With rev-vdW-DF2, we obtain for AlCuAu₄ in Cmmm, #65 a density of states N(E) averaged over approximately E_F ± 0.2 eV of 0.316 states/eV per atom.
With PET-OMAD-S (machine-learned potential), we obtain for Lu5InWO12 in P1 a lowest q = 0 optical phonon frequency ν_opt (minus sign if imaginary) of 58.99 1/cm.